Computed values

When Ti6Fe15Si7 (R-3) (double counting: fixed, bands: r2scan, kelvin: 600) is calculated with r²SCAN+DMFT at 600 K with a fixed double counting (remark: with mostly assumed scattering), the paramagnetic PF (DMFT, 600 K) is 1.6 μW/(cm K²) and the electronic contribution to the thermal conductivity of the paramagnetic phase at 600 K (DMFT) is 0.9 W/(m K).
We ran r²SCAN+DMFT at 600 K with a fixed double counting on FePd6 (#12) (remark: with mostly assumed scattering) and found that its paramagnetic PF (DMFT, 600 K) is 4.9 μW/(cm K²) and its electronic contribution to the thermal conductivity of the paramagnetic phase at 600 K (DMFT) is 25.6 W/(m K).
When C2FeSc2 (#139) (double counting: fixed, bands: r2scan, kelvin: 600) is calculated with r²SCAN+DMFT at 600 K with a fixed double counting (remark: with mostly assumed scattering), the paramagnetic PF (DMFT, 600 K) is 0.2 μW/(cm K²) and the electronic contribution to the thermal conductivity of the paramagnetic phase at 600 K (DMFT) is 14.1 W/(m K).
When KMn3 (#194) (double counting: fixed, bands: r2scan, kelvin: 600) is calculated with r²SCAN+DMFT at 600 K with a fixed double counting, the paramagnetic PF (DMFT, 600 K) is 0.0 μW/(cm K²).
We ran r²SCAN+DMFT at 600 K with J = 0.95 eV and a fixed double counting on Fe4Mn3Si3TiV (#156) (j: 0.95, double counting: fixed, bands: r2scan, kelvin: 600) (remark: with mostly assumed scattering) and found that its paramagnetic PF (DMFT, 600 K) is 2.2 μW/(cm K²) and its electronic contribution to the thermal conductivity of the paramagnetic phase at 600 K (DMFT) is 2.0 W/(m K).
We ran r²SCAN+DMFT at 600 K on BaRu4O8 (I4/m) (double counting: following, bands: r2scan, kelvin: 600) (remark: with mostly assumed scattering) and found that its paramagnetic PF (DMFT, 600 K) is 0.0 μW/(cm K²) and its electronic contribution to the thermal conductivity of the paramagnetic phase at 600 K (DMFT) is 5.1 W/(m K).
We ran r²SCAN+DMFT at 600 K on KBa2CrNbReO9 (P3m1) (double counting: following, bands: r2scan, kelvin: 600) (remark: sensitive to the assumed scattering) and found that its paramagnetic PF (DMFT, 600 K) is 2.6 μW/(cm K²).
We ran r²SCAN+DMFT at 600 K with a fixed double counting on DyMnNi4 (#216) (double counting: fixed, bands: r2scan, kelvin: 600) (remark: with mostly assumed scattering) and found that its paramagnetic PF (DMFT, 600 K) is 5.6 μW/(cm K²) and its electronic contribution to the thermal conductivity of the paramagnetic phase at 600 K (DMFT) is 15.8 W/(m K).